crystal; theory; remark; thermochemical reaction threshold ΔE(0 K) [eV]
the gas-phase dissociative electron attachment e⁻ + HfCp(NH2) → Hf(NH2) + Cp⁻; r²SCAN-D4//ωB97X-D3(BJ); not checked against measurements; 2.63
the gas-phase dissociative electron attachment e⁻ + SiMe3(vinyl) → SiMe2(vinyl)⁻ + CH3; B2GP-PLYP-D3(BJ)//ωB97X-D3(BJ); not checked against measurements; 2.85